compound & symmetry & case & method & remark & result \\
\hline
Co single atom + V_S(top) + V_S(bottom), nearest pair, in free-standing 1T-TiS2 monolayer & - & - & r2SCAN+rVV10 & this method missed its lab check; includes a lasting relaxation of the sheet; the empty opening is metastable & binding energy (at its deepest site, against the free atom, positive if bound) 4.30 eV; energy relative to the free atom (at the transition state for passing through) -2.96 eV; energy relative to bulk Co (at its deepest site) 0.60 eV; energy relative to bulk Co (at the transition state for passing through) 1.93 eV; energy relative to an adatom on the pristine sheet (at its deepest site) -0.08 eV; energy relative to an adatom on the pristine sheet (at the transition state for passing through) 1.26 eV \\
cubic copper & No. 225 & Ru-Cl pair (Ru on Cu's site and Cl on Cu's site), 108-site supercell, 3.86 Å apart, on lattice sites 3.57 Å apart, sharing 4 host neighbours & RPBE on rescaled r2SCAN geometries & the same calculation in r2SCAN missed its lab check on indium's pairs in Cu and Ag; the interaction reaches far, so further shells and periodic images may matter; may not be converged with the k-mesh & binding energy (positive if they attract) -0.031 eV \\
one zinc atom on an unsupported hexagonal BN monolayer with a 21.8° tilt boundary of five- and seven-membered rings, with B-B bonds & - & - & HSE06+rVV10 on r2SCAN+rVV10 geometries & the same calculation in r2SCAN+rVV10 missed its lab check & binding energy (at its deepest site, against the free atom, positive if bound) 0.18 eV; energy relative to the free atom (at the transition state for passing through) 4.96 eV; energy relative to an adatom on the pristine sheet (at its deepest site) -0.03 eV; energy relative to an adatom on the pristine sheet (at the transition state for passing through) 5.10 eV \\
single Co atom on unsupported 1H-phase WSe2 monolayer with a pore left by removing one W and its full shell of six Se & - & - & rev-vdW-DF2 on r2SCAN+rVV10 geometries & the same calculation in r2SCAN+rVV10 missed its lab check; the empty opening is metastable & binding energy (at its deepest site, against the free atom, positive if bound) 4.99 eV; energy relative to an adatom on the pristine sheet (at its deepest site) -2.92 eV \\
atomic sulfur (one atom) on free-standing pristine ML 1H-WS2 & - & - & RPBE-D3(0) on r2SCAN+rVV10 geometries & barely checked against measurements & binding energy (at its deepest site, against the free atom, positive if bound) 1.86 eV \\
Nb atom adsorbed on divacancy-defective free-standing graphene & - & - & rev-vdW-DF2 on r2SCAN+rVV10 geometries & the same calculation in r2SCAN+rVV10 missed its lab check & binding energy (at its deepest site, against the free atom, positive if bound) 8.22 eV; energy relative to the free atom (at the transition state for passing through) -5.92 eV; energy relative to an adatom on the pristine sheet (at its deepest site) -6.76 eV; energy relative to an adatom on the pristine sheet (at the transition state for passing through) -4.46 eV \\
single V atom on freestanding 1H-NbS2 monolayer with one S vacancy in the top S layer & - & - & r2SCAN+rVV10 on rev-vdW-DF2 geometries & this method missed its lab check; noisy, as this method makes the sheet falsely magnetic & binding energy (at its deepest site, against the free atom, positive if bound) 4.73 eV; energy relative to the free atom (at the transition state for passing through) -2.67 eV; energy relative to an adatom on the pristine sheet (at its deepest site) 0.15 eV; energy relative to an adatom on the pristine sheet (at the transition state for passing through) 2.20 eV \\
single Pb atom on unsupported graphene with a six-carbon pore, one hexagon in size, whose 6 pore-edge atoms are substituted by O & - & - & rev-vdW-DF2 on r2SCAN+rVV10 geometries & the same calculation in r2SCAN+rVV10 missed its lab check & binding energy (at its deepest site, against the free atom, positive if bound) 0.92 eV; energy relative to an adatom on the pristine sheet (at its deepest site) -0.45 eV \\